Calculated properties

According to r²SCAN, the rearranged defect that replaces one Al with Cl in AlAu (P2₁/m, #11) (cell with β = 92°) has a Δr(Cl, nearest ideal Au site) of 1.04 Å.